* the reaction MoCp(CO)2(NO)* → Mo(CO)2(NO)* + (Cp)* on Mo(321) precovered with 10.8 NH per nm², 1.67 nm² cell: r2SCAN+rVV10//rev-vdW-DF2 (remark: the same calculation in rev-vdW-DF2 missed its lab check on clean surfaces' barriers; the barrier may be far too high, as the path may not begin at the reactant's lowest pose; only an estimate, as no saddle converged; it binds differently on the clean surface; the clean surface's value is doubtful) change in apparent activation energy relative to the clean surface, both measured from the gas phase 5.40 eV
* H2O2* decomposition to OOH* and H* on the (111) face of iridium carrying 3.1 acetylacetonate groups per square nanometer, 1.61 nm² cell, acac: acetylacetonate: optB88-vdW//rev-vdW-DF2 (remark: the same calculation in rev-vdW-DF2 missed its lab check on clean surfaces' barriers; the layer has a lower arrangement that the search missed; the search may have missed a lower arrangement of the layer; it binds differently on the clean surface; the clean surface's cell may differ in width) change in apparent activation energy relative to the clean surface, both measured from the gas phase 0.11 eV
* the reaction Al(CH3)2Cl* → Al(CH3)Cl* + CH3* on Al/Sc-terminated Al3Sc(111) precovered with 2.5 (MeCp) per nm², 2.03 nm² cell: optB88-vdW//rev-vdW-DF2 (remark: the same calculation in rev-vdW-DF2 missed its lab check on clean surfaces' barriers; the surface itself rearranges; the layer rearranges into a higher form than its reference, and a lower one may exist; may include a further rebuilding of the surface; the clean surface's cell may differ in width) change in apparent activation energy relative to the clean surface, both measured from the gas phase 0.60 eV
* reaction Ru(Me-amd)2(CO)2* → Ru(Me-amd)(CO)2* + Me-amd* on Ru(0001) precovered with 4.4 C2H5 per nm², 1.59 nm² cell, Me-amd: N,N'-dimethylacetamidinate: RPBE//rev-vdW-DF2 (remark: the layer rearranges into a higher form than its reference, and a lower one may exist; the search may have missed a lower arrangement of the layer; the clean surface was searched harder than the layer; DFT didn't follow the whole path; it binds differently on the clean surface) change in apparent activation energy relative to the clean surface, both measured from the gas phase 3.96 eV
* the reaction Si2Cl6* → 2 SiCl3* on Si-terminated tetragonal MoSi2(112) precovered with 2.4 (CH3)3CN per nm², 1.65 nm² cell: r2SCAN+rVV10//rev-vdW-DF2 (remark: the same calculation in rev-vdW-DF2 missed its lab check on clean surfaces' barriers; the clean surface's value is doubtful; only an estimate, as no saddle converged; the clean surface's cell may differ in width; it binds differently on the clean surface) change in apparent activation energy relative to the clean surface, both measured from the gas phase 1.35 eV
* reaction H2* → 2 H* on Si-terminated NiSi2(111) precovered with 13.0 Si per nm², periodic surface cell of 1.15 square nanometres: rev-vdW-DF2 (remark: this method missed its lab check on clean surfaces' barriers; the surface itself rearranges; it binds differently on the clean surface) change in apparent activation energy relative to the clean surface, both measured from the gas phase -0.24 eV
* reaction IrCl3* + Si* → IrCl2* + SiCl* on Si-terminated IrSi(011) (axes b < a < c) precovered with 7.6 Si per nm², periodic surface cell of 1.57 square nanometres: rev-vdW-DF2 (remark: this method missed its lab check on clean surfaces' barriers; the surface itself rearranges; the clean surface was searched harder than the layer; the clean surface's value is doubtful) change in apparent activation energy relative to the clean surface, both measured from the gas phase -0.75 eV
* Ni(iPr-amd)2* → Ni(CH3CH(CH3)NC(CH3)NC(CH3)CH3)(iPr-amd)* + H* on Al/Ni-terminated NiAl(110) at a CH3CH(CH2)CH3 precoverage of 1.8 nm⁻², 1.64 nm² cell, iPr-amd: N,N'-diisopropylacetamidinate: r2SCAN+rVV10//rev-vdW-DF2 (remark: the same calculation in rev-vdW-DF2 missed its lab check on clean surfaces' barriers; the clean surface was searched harder than the layer; it binds differently on the clean surface) change in apparent activation energy relative to the clean surface, both measured from the gas phase 0.58 eV
* reaction Co(acac)2* → Co(acac)* + acac* on Si-terminated CoSi2(111) precovered with 4.7 I per nm², 1.49 nm² cell, acac: acetylacetonate: rev-vdW-DF2 (remark: this method missed its lab check on clean surfaces' barriers; getting through the layer probably has a higher barrier; it binds differently on the clean surface) change in apparent activation energy relative to the clean surface, both measured from the gas phase 0.65 eV
* surface reaction Ta(CH3)3Cl2_ad → Ta(CH3)3Cl_ad + Cl_ad on Al-terminated Al3Ta(110) in the presence of 17.2 coadsorbed H per nm², periodic surface cell of 1.4 square nanometres: RPBE//rev-vdW-DF2 (remark: the barrier may be too high, as the path starts above the reactants' lowest state; the surface itself rearranges; the layer rearranges into a higher form than its reference, and a lower one may exist; the search may have missed a lower arrangement of the layer; may include a further rebuilding of the surface; it binds differently on the clean surface) change in apparent activation energy relative to the clean surface, both measured from the gas phase 0.63 eV
* MoO2Cl2* + H* → MoO2Cl* + HCl* at the Si-terminated (110) facet of Mo3Si with 14.8 H per nm² already preadsorbed, periodic surface cell of 1.35 square nanometres: RPBE//rev-vdW-DF2 (remark: the layer rearranges into a higher form than its reference, and a lower one may exist) change in apparent activation energy relative to the clean surface, both measured from the gas phase 0.37 eV
* reaction Rh(acac)(cod)* → Rh(cyclo[CCH2CH2CHCHCH2CH2CH])(acac)* + H* on Rh(211) precovered with 11.2 H per nm², 1.78 nm² cell, acac: acetylacetonate, cod: 1,5-cyclooctadiene: RPBE//rev-vdW-DF2 (remark: the clean surface was searched harder than the layer; it binds differently on the clean surface; the top lies below the separated reactants or products) change in apparent activation energy relative to the clean surface, both measured from the gas phase 1.00 eV
* the reaction Ti(CH3)Cl3* → TiCl3* + CH3* on Si-terminated C54-TiSi2(111) precovered with 8.8 CH3 per nm², 1.36 nm² cell: optB88-vdW//rev-vdW-DF2 (remark: the same calculation in rev-vdW-DF2 missed its lab check on clean surfaces' barriers; the surface itself rearranges; the layer rearranges into a higher form than its reference, and a lower one may exist; may include a further rebuilding of the surface; only an estimate, as no saddle converged; it binds differently on the clean surface) change in apparent activation energy relative to the clean surface, both measured from the gas phase 2.81 eV
* SiH3Cl* dissociation to SiH3* + Cl* over Si-precovered, Si-terminated TaSi2(10-12) (11.8 adatoms/nm²), periodic surface cell of 1.53 square nanometres: rev-vdW-DF2 (remark: this method missed its lab check on clean surfaces' barriers; it binds differently on the clean surface) change in apparent activation energy relative to the clean surface, both measured from the gas phase 0.69 eV
* the reaction TiCpCl3* → Ti(cyclo[CCHCHCHCH])Cl3* + H* on Al-terminated Al3Ti(110) precovered with 7.1 CH3 per nm², 1.4 nm² cell: rev-vdW-DF2 (remark: this method missed its lab check on clean surfaces' barriers; the layer has a lower arrangement that the search missed; the search may have missed a lower arrangement of the layer; the layer is metastable; it binds differently on the clean surface) change in apparent activation energy relative to the clean surface, both measured from the gas phase 1.57 eV
* the reaction Ni(dmap)2* → Ni(CH3N(CH3)CH2C(CH3)O)(dmap)* + H* on Ni/Si-terminated NiSi(111) precovered with 5.2 Cl per nm², 1.54 nm² cell, dmap: 1-dimethylamino-2-propoxide: rev-vdW-DF2 (remark: this method missed its lab check on clean surfaces' barriers; the layer rearranges into a higher form than its reference, and a lower one may exist; the search may have missed a lower arrangement of the layer; it binds differently on the clean surface) change in apparent activation energy relative to the clean surface, both measured from the gas phase 1.66 eV
* the reaction SiHCl3* → SiHCl2* + Cl* on Si-terminated NbSi2(10-12) precovered with 6.5 Br per nm², 1.53 nm² cell: RPBE//rev-vdW-DF2 (remark: the surface itself rearranges; the layer rearranges into a higher form than its reference, and a lower one may exist; the clean surface's value is doubtful; it binds differently on the clean surface) change in apparent activation energy relative to the clean surface, both measured from the gas phase 3.43 eV
* reaction SiH3N(CH3)2* → SiH2N(CH3)2* + H* on Si-terminated PtSi(011) (axes b < a < c) precovered with 17.7 Pt per nm², periodic surface cell of 1.58 square nanometres: optB88-vdW//rev-vdW-DF2 (remark: the same calculation in rev-vdW-DF2 missed its lab check on clean surfaces' barriers; the saddle has no imaginary mode on a rigid slab; it binds differently on the clean surface) change in apparent activation energy relative to the clean surface, both measured from the gas phase -0.31 eV
* reaction Cu(hfac)(cod)* → Cu(CF3C(O)CC(CF3)O)(cod)* + H* on Al-terminated θ-CuAl2(001) precovered with 3.8 CH3 per nm², 1.83 nm² cell, cod: 1,5-cyclooctadiene, hfac: hexafluoroacetylacetonate: optB88-vdW//rev-vdW-DF2 (remark: the same calculation in rev-vdW-DF2 missed its lab check on clean surfaces' barriers; the surface itself rearranges; the search may have missed a lower arrangement of the layer; the clean surface was searched harder than the layer; the clean surface's value is doubtful; it binds differently on the clean surface) change in apparent activation energy relative to the clean surface, both measured from the gas phase 0.21 eV
* cleavage of Si3H8* into SiH3SiH2SiH2* + H* on a tetragonal WSi2(112) slab terminated by Si and pre-covered by 9.6 CO per nm², periodic surface cell of 1.24 square nanometres: RPBE//rev-vdW-DF2 (remark: the layer has a lower arrangement that the search missed; the surface itself rearranges; counts from the reactant's rearranged layer; the top may be too high, as its layer is in a higher form than the reactant's; the search may have missed a lower arrangement of the layer; may include a further rebuilding of the surface; the layer is metastable; only an estimate, as no saddle converged; it binds differently on the clean surface) change in apparent activation energy relative to the clean surface, both measured from the gas phase 1.22 eV
* reaction SiCl* → Cl* + Si* on Ru/Si-terminated CsCl-type RuSi(110) precovered with 14.4 Si per nm², periodic surface cell of 0.97 square nanometres: optB88-vdW//rev-vdW-DF2 (remark: the same calculation in rev-vdW-DF2 missed its lab check on clean surfaces' barriers; the barrier may be too high, as the path starts above the reactants' lowest state; the saddle has no imaginary mode on a rigid slab; the surface itself rearranges) change in apparent activation energy relative to the clean surface, both measured from the gas phase 0.58 eV
* the reaction AlCl3* → AlCl2* + Cl* on Al/Rh-terminated RhAl(110) precovered with 15.8 Al per nm², 1.01 nm² cell: RPBE//rev-vdW-DF2 (remark: the surface itself rearranges; the clean surface's value is doubtful) change in apparent activation energy relative to the clean surface, both measured from the gas phase -0.11 eV